Within PBEsol, ordered RbNa0.5Li0.5Te [P-4m2, #115] is found to have a lowest optical phonon at the zone centre (negative if imaginary) of 50.52 cm⁻¹, a mean electronic relative permittivity of 4.432, a long-wavelength refractive index (mean over directions) of 2.105 and a birefringence (extraordinary less ordinary index) of -0.053.